Simulation summary

[WC] Sn3Zr2TiO9 (space group No. 38) (remark: doubtful: it includes the strain energy of another functional's geometry): formation energy = -2.44 eV per atom
[DFT (PBEsol)] Ti3Ta2Rh4Cu (space group No. 99): formation energy = -0.49 eV per atom
[optB86b-vdW] Al8Se7S (space group No. 156) (remark: doubtful: it includes the strain energy of another functional's geometry): formation energy = -0.76 eV per atom
[DFT (PBE)] CaZnPI (space group R3m): formation energy = -0.97 eV per atom
[revTPSS] SiGeO4 (space group No. 119) (remark: doubtful: it includes the strain energy of another functional's geometry): formation energy = -2.11 eV per atom
[DFT (PBEsol)] tausonite (strontium titanate): formation energy = -3.24 eV per atom [experiment: formation enthalpy = -1684 kJ/mol (cubic)]
[DFT (PBE)] 1:2 ordered perovskite barium magnesium niobate: formation energy = -2.93 eV per atom
[PET-OMat-S (machine-learned potential)] NiAg3 (space group Pm-3m): formation energy = 0.17 eV per atom
[DFT (PBE)] AlLuO3 (space group No. 156): formation energy = -2.97 eV per atom
[DFT (PBEsol)] SnGeSi2O8 (space group Cmm2): formation energy = -2.13 eV per atom
[rSCAN] rhombohedral barium titanate: formation energy = -3.42 eV per atom [experiment: BaTiO3 (P4mm): formation enthalpy = -1659.8 kJ/mol (298 K)]
[PET-MAD-S 1.6 (machine-learned potential)] InGa2PSb2 (space group I-4m2): formation energy = -0.23 eV per atom
[PW91] SrAu2 (space group No. 191): formation energy = -0.78 eV per atom
[vdW-DF-cx] Ag2V3S6Te (space group No. 189): formation energy = -0.93 eV per atom
[DFT (PBE)] LiBiPb2O6 (space group No. 123): formation energy = -0.77 eV per atom
[DFT (PBE)] HfMoCN (space group P3m1) (remark: doubtful: it includes the strain energy of another functional's geometry): formation energy = -0.64 eV per atom
[DFT (r2SCAN)] L12 Pt3Zn (space group No. 221) (remark: doubtful: it includes the strain energy of another functional's geometry): formation energy = -0.36 eV per atom
[BLYP] Pd5PtGeSi2 (space group No. 38): formation energy = -0.47 eV per atom
[WC] lanthanum niobate (space group No. 115) (remark: doubtful: it includes the strain energy of another functional's geometry): formation energy = -2.96 eV per atom
[PET-OMat-S (machine-learned potential)] Fe2Co3Cu3 (space group No. 99): formation energy = 0.08 eV per atom
[DFT (LDA)] PdNiSn2 (space group No. 11) (remark: doubtful: it includes the strain energy of another functional's geometry): formation energy = -0.41 eV per atom
[DFT (LDA)] Ga3PAsSb (space group No. 44): formation energy = -0.23 eV per atom
[DFT (PBEsol)] Al2AsN (space group Cm): formation energy = -0.78 eV per atom
[DFT (PBEsol)] Ir2GeSi (space group P21/m): formation energy = -0.53 eV per atom
[DFT (PBE)] cubic lead titanate (remark: doubtful: it includes the strain energy of another functional's geometry): formation energy = -2.24 eV per atom [experiment: PbTiO3 (tetragonal, P4mm): formation enthalpy = -1145.2 kJ/mol (298 K)]
[optB86b-vdW] Pt2GeSi2 (space group No. 139) (remark: doubtful: it includes the strain energy of another functional's geometry): formation energy = -0.28 eV per atom
[TPSS] Li2TaNbO6 (space group No. 148) (remark: doubtful: it includes the strain energy of another functional's geometry): formation energy = -2.57 eV per atom
[BLYP] CuScF2Cl2 (space group No. 99) (remark: doubtful: it includes the strain energy of another functional's geometry): formation energy = -2.31 eV per atom
[DFT (LDA)] quartz (silica) (space group No. 154): formation energy = -3.15 eV per atom [experiment: formation enthalpy = -910.94 kJ/mol (alpha quartz)]
[DFT (r2SCAN)] SnSiO3 (space group No. 155) (remark: doubtful: it includes the strain energy of another functional's geometry): formation energy = -1.77 eV per atom
[SevenNet-0 (machine-learned potential)] Al2GaAs3 (space group I-4m2): formation energy = -0.45 eV per atom
[r2SCAN+rVV10] InFe3O6 (space group No. 146) (remark: doubtful: it includes the strain energy of another functional's geometry): formation energy = -1.75 eV per atom